When LaCuZn2Si (Imm2, orthorhombic) is calculated with AM05, the average DOS within approximately ±0.4 eV of the Fermi level is 0.397 states/eV per atom.

When YPdAsP (P4/nmm) is calculated with PBEsol+U, the average DOS within approximately ±0.4 eV of the Fermi level is 0.668 states/eV per atom.

When Nb2IrPtSi2 (Pmc2_1, orthorhombic) ((1+1) SL) is calculated with GGA-PBEsol, the average DOS within approximately ±0.4 eV of the Fermi level is 0.485 states/eV per atom, the arithmetic mean of the Voigt and Reuss shear moduli is 119.7 GPa, the aggregate Young's modulus Y (VRH) is 309.6 GPa, the maximum zone-centre vibrational frequency of the computational cell is 443.1 cm-1, the Voigt-Reuss-Hill Poisson ratio ν_VRH is 0.294 and the longitudinal wave speed cL in a polycrystal is 5.897 km/s.

When titanium monotelluride (P-6m2, hexagonal) is calculated with GGA-PBEsol, the average DOS within approximately ±0.4 eV of the Fermi level is 0.519 states/eV per atom.

We ran GGA-PBEsol on Ga2RuIr (Fm-3m, cubic) and found that its average DOS within approximately ±0.4 eV of the Fermi level is 0.407 states/eV per atom.

When HfScGa4 (Pmma, orthorhombic) ((2+2) SL) is calculated with GGA-PBEsol, the average DOS within approximately ±0.4 eV of the Fermi level is 0.323 states/eV per atom.

When NiAgIn4 (P4/nbm, tetragonal) ((1+1) SL) is calculated with LAK, the average DOS within approximately ±0.4 eV of the Fermi level is 0.452 states/eV per atom.

We ran WC on Pd4Si (Cmmm, orthorhombic) and found that its average DOS within approximately ±0.4 eV of the Fermi level is 0.485 states/eV per atom.